Simulation summary

Compound	Space group	Functional	Result
Ca8N2P2TeSe	Amm2	HSE06	calculated Eg 1.6 eV
Hf5Au	P4/mmm	PBEsol	lowest optical-branch frequency at the BZ center (negative for an imaginary mode) 55.32 1/cm